Computed values

At the GGA-PBE level, V2Rh3Sn2As [Pbam] shows a largest atomic spin magnetic moment of 1.540 μ_B.

At the DFT-LDA level, orthorhombic strontium calcium zirconium oxide Sr$_2$CaZr$_3$O$_9$ [#65] shows a calculated minimum vertical band gap of 3.521 eV.

According to r2SCAN+D3(BJ), trigonal Ti$_4$S$_7$Se [#156] has a cell volume per atom of 19.7 A^3/atom.

At the MACE-MPA-0 (machine-learned potential) level, orthorhombic intermetallic Ti$_2$PdCu [#25] (remark: without LO-TO splitting) shows a highest optical phonon frequency at Γ of 232 cm^-1.